compound; system; functional; remark; shortest lattice parameter of the pseudocubic cell [Å]; pseudocubic lattice parameter b_pc, with a_pc ≤ b_pc ≤ c_pc [Å]; largest of the three pseudocubic cell lengths [Å]
nitrogen-doped t-HfO2 (P42/nmc), anion-site dopant fraction 3.12%, compensating oxygen-vacancy fraction 1.56% of O sites; lattice-matched to the (111) plane of the polar phase at +2% biaxial strain, in its own lowest-energy orientation, Hf32O61N2 supercell; r2SCAN+rVV10; "not checked against measurements; the tetragonal cell is distorted, and is tetragonal only on average"; 5.068; 5.103; 5.182
P21/c HfO2 with 3.12% of the cations replaced by Pb, charge-balanced by O vacancies at 1.56% site concentration; σ = 0, single SQS configuration, Hf31PbO63; HSE06; not checked against measurements; 5.125; 5.196; 5.305